Simulation summary

crystal & space group & case & theory & density of states within about 0.4 eV of the Fermi energy [states/eV per atom] \\
\hline
hexagonal ScAu$_{3}$ intermetallic & P6$_{3}$/mmc & neutral Sc self-interstitial, 24 atoms/cell & DFT (PBE) & 0.512 \\